DFT results

Compound  Space group  System  Theory  Remark  Result
Bi2SiO5 (bismuth metasilicate)  Cmc21  -  M06-HF  -  median photon energy hν for optical transitions 15.32 eV
PdZrSb2  P4/nmm  (1 0 0) slab, 4.2 Å thick film  HSE12s+SOC  doubtful: it includes the strain energy of another functional's geometry  surface energy 0.78 J/m^2
ZrTi2N3  P-3m1  -  optB86b-vdW  -  mean density of states in a window of roughly ±0.4 eV centred on EF 0.378 states/eV per atom
Li2Mn2TiSe6  P-31m  -  r2SCAN+rVV10  doubtful: it includes the strain energy of another functional's geometry  formation energy from the elements -1.09 eV per atom